Formula & Symmetry & System & Theory & Remark & Result \\
\hline
Y$_3$Ru$_2$Au & #123 & - & rev-vdW-DF2 & doubtful: it includes the strain energy of another functional's geometry & formation enthalpy -0.56 eV atom⁻¹ \\
CaHgBr$_2$ & #166 & (11$\bar{2}$0)-oriented surface, 10.4 Å film & DFT (LDA) & - & calculated E$_g$ 1.84 eV \\
Heusler FeCo2Ge & Fm-3m & Mg substituting for Co, 12.5% Mg & DFT-PBEsol & - & density of states within about 0.4 eV of the Fermi energy 1.029 states/eV per atom; spin polarisation in the vicinity of the Fermi level -60.03 %; net μ$_{spin}$ per cell 19.6 μB; largest local spin magnetic moment μ$_{spin}$ 2.701 μB \\
LaAuAgGe$_2$ & #119 & - & r²SCAN+SOC & doubtful: it includes the strain energy of another functional's geometry & formation enthalpy -0.60 eV atom⁻¹ \\
Ru$_2$CoNi$_2$Al$_3$ & #160 & (11$\bar{2}$0)-oriented surface, 10.2 Å film & hybrid DFT (HSE06) & doubtful: the cells may be in different spin or electronic states, so their differences needn't come from the stated change & magnetic moment per atom 0.48 μB per atom \\
KLi$_6$TaO$_6$ & #166 & $\mathrm{V_{Ta}}^{×}$, 56-atom cell & MS-PBEl & - & net μ$_{spin}$ per cell 5 μB; largest local spin magnetic moment μ$_{spin}$ 0.616 μB \\
ordered PbSe$_{0.375}$Te$_{0.625}$ & #115 & $\mathrm{V_{Te}}^{×}$ (site 4 of 4), 32-atom cell & HLE16 & - & net μ$_{spin}$ per cell 0.001 μB; largest local spin magnetic moment μ$_{spin}$ 0.000 μB \\
Hf$_5$C$_3$Sn$_2$ & #12 & $\mathrm{V_{Sn}}^{×}$, 30-atom cell, from the pure elements & DFT-PBEsol & - & E$_{form}$ 2.82 eV \\
V$_7$Sn & #139 & (100)-oriented surface, 6.4 Å film & DFT-PBEsol & - & work function Φ 4.68 eV \\
Sc$_3$AsS$_2$ & #164 & $\mathrm{P_{As}}$, 1 in 4 & DFT (r2SCAN) & - & substitutional energy -0.35 eV \\
Ge$_2$Te$_3$ & - & $\mathrm{Al_{Ge}}$ (4-fold site) in a sheet, 25% Al & DFT (r2SCAN) & - & unit-cell edge length a 6.960 Å; vertical distance between the top and bottom atoms 3.690 Å; mean distance between the dopant and its 4 nearest neighbours 2.566 Å; relative variation of the area per atom -0.100 % \\
Nb$_4$MnFe$_3$ & #229 & - & mBEEF & - & density of states within about 0.4 eV of the Fermi energy 0.739 states/eV per atom; spin polarisation in the vicinity of the Fermi level 38.10 %; largest local spin magnetic moment μ$_{spin}$ 1.767 μB \\